Simulation summary

DFT-PBEsol run on Ga2NAs (P3m1, No. 156), +2.4% biaxial strain in the (0001) plane finished: lattice constant a = 3.657 Å, lattice constant c = 5.955 Å, density = 5.499 g/cm³, mean distance to the nearest neighbour = 2.106 Å, shortest distance from N to its first shell of neighbours = 1.948 Å, longest distance from N to its first shell of neighbours = 2.168 Å
DFT-PBE run on NaLiTi4O8 (F-43m, No. 216) finished: lattice constant a = 8.590 Å, density = 3.661 g/cm³, mean distance to the nearest neighbour = 2.027 Å
PBE+D3(BJ) run on Pt2SSe3 (Cm, No. 8) finished: lattice constant a = 11.53 Å, lattice constant b = 3.723 Å, lattice constant c = 6.448 Å, density = 9.533 g/cm³, mean distance to the nearest neighbour = 2.469 Å, β of the conventional cell = 123.9 °
PBE+D3(BJ) run on InSbTe3 (P-1, No. 2) finished: lattice constant a = 4.260 Å, lattice constant b = 7.374 Å, lattice constant c = 10.09 Å, density = 6.694 g/cm³, mean distance to the nearest neighbour = 2.981 Å
DFT-PBE run on Ga5AlP3As3 (Pm, No. 6), +1.2% biaxial strain in the (010) plane finished: lattice constant a = 5.681 Å, lattice constant b = 3.956 Å, lattice constant c = 12.08 Å, density = 4.242 g/cm³, mean distance to the nearest neighbour = 2.425 Å, shortest distance from As to its first shell of neighbours = 2.470 Å
DFT-PBEsol run on LaMn2Li3 (P6/mmm, No. 191), +1.2% uniaxial strain along [1-100] finished: lattice constant a = 5.211 Å, lattice constant c = 4.859 Å, density = 3.952 g/cm³, mean distance to the nearest neighbour = 2.739 Å, shortest distance from La to its first shell of neighbours = 2.994 Å, longest distance from La to its first shell of neighbours = 2.999 Å
DFT-r2SCAN run on In3NP2 (Pm, No. 6), -2.4% biaxial strain in the (001) plane finished: lattice constant a = 6.694 Å, lattice constant b = 3.863 Å, lattice constant c = 9.817 Å, density = 5.500 g/cm³, mean distance to the nearest neighbour = 2.308 Å, shortest distance from In to its first shell of neighbours = 2.178 Å
DFT-PBE run on Ti2N2O (Cc) finished: lattice constant a = 8.778 Å, lattice constant b = 5.166 Å, lattice constant c = 5.563 Å, density = 4.359 g/cm³, mean distance to the nearest neighbour = 1.888 Å, β of the conventional cell = 122.4 °
DFT-PBE run on NbOBrI, sheet finished: lattice constant a = 3.934 Å, lattice constant b = 7.259 Å, height between the outermost atoms = 4.601 Å
DFT-PBEsol run on Co2PtAl (Pmmm, No. 47) finished: lattice constant a = 2.655 Å, lattice constant b = 3.596 Å, lattice constant c = 5.131 Å, density = 11.52 g/cm³, mean distance to the nearest neighbour = 2.506 Å, shortest distance from Co to its first shell of neighbours = 2.454 Å
DFT-PBEsol run on In8SeS4Te3 (Cmm2, No. 35) finished: lattice constant a = 6.765 Å, lattice constant b = 11.42 Å, lattice constant c = 11.21 Å, density = 5.783 g/cm³, mean distance to the nearest neighbour = 2.763 Å, shortest distance from In to its first shell of neighbours = 2.499 Å
DFT-r2SCAN run on PbCdTe2 (I4/mcm, No. 140) finished: lattice constant a = 8.092 Å, lattice constant c = 7.464 Å, density = 7.811 g/cm³, mean distance to the nearest neighbour = 3.030 Å
DFT-PBEsol run on Li8TiO6 (R-3, No. 148), at 9 GPa finished: lattice constant a = 5.218 Å, lattice constant c = 14.55 Å, density = 2.895 g/cm³, mean distance to the nearest neighbour = 1.870 Å, mean distance from the Ti site to its 6 nearest neighbours = 1.972 Å
PBE+D3(BJ) run on W2Mo2S5Se3 (Pm, No. 6), -2.4% uniaxial strain along [100] finished: lattice constant a = 5.401 Å, lattice constant b = 3.217 Å, lattice constant c = 12.48 Å, density = 7.327 g/cm³, mean distance to the nearest neighbour = 2.416 Å, shortest distance from Mo to its first shell of neighbours = 2.383 Å
DFT-r2SCAN run on HfTiSi2O8 (Pmmm, No. 47), -1.5% biaxial strain in the (010) plane finished: lattice constant a = 2.844 Å, lattice constant b = 6.347 Å, lattice constant c = 6.307 Å, density = 5.989 g/cm³, mean distance to the nearest neighbour = 1.834 Å, shortest distance from Ti to its first shell of neighbours = 1.856 Å
DFT-PBEsol run on CuSnO2, sheet finished: lattice constant a = 3.782 Å, mean distance to the nearest neighbour = 1.999 Å, height between the outermost atoms = 1.523 Å, shortest distance from O to its first shell of neighbours = 1.920 Å, longest distance from O to its first shell of neighbours = 1.920 Å
PBE+D3(BJ) run on FeTaS4 (P-6m2, No. 187) finished: lattice constant a = 3.232 Å, lattice constant c = 11.44 Å, density = 5.854 g/cm³, mean distance to the nearest neighbour = 2.366 Å, shortest distance from Ta to its first shell of neighbours = 2.452 Å, longest distance from Ta to its first shell of neighbours = 2.452 Å
DFT-PBEsol run on CsCl-type MgTl finished: lattice constant a = 3.616 Å, density = 8.030 g/cm³, mean distance to the nearest neighbour = 3.132 Å, shortest distance from Mg to its first shell of neighbours = 3.132 Å, longest distance from Mg to its first shell of neighbours = 3.132 Å; vs experimental value: a = 3.64 Å (cP2)
DFT-PBE run on K2TaNbO6 (P4mm, No. 99) finished: lattice constant a = 4.012 Å, lattice constant c = 8.218 Å, density = 5.625 g/cm³, mean distance to the nearest neighbour = 2.119 Å
DFT-PBEsol run on Ti2VCN2 (C2/m, No. 12) finished: lattice constant a = 5.131 Å, lattice constant b = 8.868 Å, lattice constant c = 5.138 Å, density = 5.622 g/cm³, mean distance to the nearest neighbour = 2.060 Å, β of the conventional cell = 109.4 °
PBE+D3(BJ) run on Al2SeS (P-6m2, No. 187), at 1 GPa finished: lattice constant a = 3.616 Å, lattice constant c = 15.68 Å, density = 3.086 g/cm³, mean distance to the nearest neighbour = 2.373 Å, shortest distance from Al to its first shell of neighbours = 2.328 Å, longest distance from Al to its first shell of neighbours = 2.560 Å
PBE+D3(BJ) run on WMoS3Se (P3m1, No. 156), -4.5% biaxial strain in the (0001) plane finished: lattice constant a = 3.040 Å, lattice constant c = 12.46 Å, density = 7.575 g/cm³, mean distance to the nearest neighbour = 2.400 Å, shortest distance from Se to its first shell of neighbours = 2.507 Å, longest distance from Se to its first shell of neighbours = 2.507 Å
DFT-r2SCAN run on Ru2PtNi (P3m1, No. 156), -1% biaxial strain in the (0001) plane finished: lattice constant a = 2.682 Å, lattice constant c = 8.507 Å, density = 14.29 g/cm³, mean distance to the nearest neighbour = 2.568 Å, shortest distance from Pt to its first shell of neighbours = 2.644 Å, longest distance from Pt to its first shell of neighbours = 2.780 Å
DFT-PBEsol run on ScBiO2Te (I4mm, No. 107), -1% biaxial strain in the (110) plane finished: lattice constant a = 3.806 Å, lattice constant c = 12.13 Å, density = 7.814 g/cm³, mean distance to the nearest neighbour = 2.382 Å, shortest distance from Bi to its first shell of neighbours = 2.312 Å, longest distance from Bi to its first shell of neighbours = 2.312 Å
DFT-PBEsol run on Ni2In3 (P-3m1, No. 164) finished: lattice constant a = 4.357 Å, lattice constant c = 5.273 Å, density = 8.848 g/cm³, mean distance to the nearest neighbour = 2.613 Å, shortest distance from Ni to its first shell of neighbours = 2.610 Å, longest distance from Ni to its first shell of neighbours = 2.922 Å; vs experimental value: a = 4.39, c = 5.3 Å (δ', D5_13)
rev-vdW-DF2 run on BN (Fmm2, No. 42), +1.2% uniaxial strain along [100] finished: lattice constant a = 2.543 Å, lattice constant b = 6.545 Å, lattice constant c = 4.333 Å, density = 2.286 g/cm³, mean distance to the nearest neighbour = 1.449 Å, shortest distance from N to its first shell of neighbours = 1.449 Å; vs experimental value: unstrained BN (phase not stated): density = 2.25 g/cm³ (300 K)
DFT-PBE run on Al2NP (R3m), +1.5% biaxial strain in the (0001) plane finished: lattice constant a = 3.535 Å, lattice constant c = 17.37 Å, density = 2.621 g/cm³, mean distance to the nearest neighbour = 2.051 Å, shortest distance from N to its first shell of neighbours = 1.912 Å, longest distance from N to its first shell of neighbours = 2.106 Å
DFT-PBEsol run on NbMoO5 (Amm2, No. 38) finished: lattice constant a = 3.796 Å, lattice constant b = 3.830 Å, lattice constant c = 12.87 Å, density = 4.772 g/cm³, mean distance to the nearest neighbour = 1.896 Å, shortest distance from Mo to its first shell of neighbours = 1.898 Å
DFT-PBEsol run on rock-salt BaSe (Fm-3m, No. 225), at 1 GPa finished: lattice constant a = 6.499 Å, density = 5.234 g/cm³, mean distance to the nearest neighbour = 3.249 Å, shortest distance from Se to its first shell of neighbours = 3.249 Å, longest distance from Se to its first shell of neighbours = 3.249 Å, change in volume = -2.316 %; vs experimental value: BaSe (B1, Fm-3m) at ambient pressure: density = 5.02 g/cm³; BaSe (rock salt, Fm-3m) at ambient pressure: a = 6.61 Å (X-ray diffraction)
DFT-r2SCAN run on RbAgCl2 (P-3m1, No. 164) finished: lattice constant a = 4.169 Å, lattice constant c = 7.276 Å, density = 4.006 g/cm³, mean distance to the nearest neighbour = 2.926 Å
DFT-PBEsol run on alpha-CsPbI3 (Pm-3m, No. 221) finished: lattice constant a = 6.260 Å, density = 4.879 g/cm³, mean distance to the nearest neighbour = 3.389 Å; vs experimental value: a = 6.289 Å (cubic perovskite)
DFT-PBE run on ZrNb3C4 (R-3m) finished: lattice constant a = 3.206 Å, lattice constant c = 31.44 Å, density = 7.439 g/cm³, mean distance to the nearest neighbour = 2.259 Å